Calculated properties

1. HfSnPtS2Se4 [Cm]: LDA (remark: doubtful: it includes the strain energy of another functional's geometry) energy of mixing from Sn2PtS2Se4 and Hf2PtS2Se4 in the Cm structure 9.961 meV/atom